Simulation summary

Co3Ga2Al2 in R-3m by r2SCAN → square root of the Fermi-surface average of v_F² 3.21 10⁵ m/s, ωp,a 3.42 eV, Drude plasma frequency for E ∥ b 3.42 eV, ħω_p,c 2.30 eV
Co8 Mn1 in I4/mmm, no. 139 by r2SCAN → square root of the Fermi-surface average of v_F² 5.31 10⁵ m/s, ωp,a 6.14 eV, Drude plasma frequency for E ∥ b 6.14 eV, ħω_p,c 6.49 eV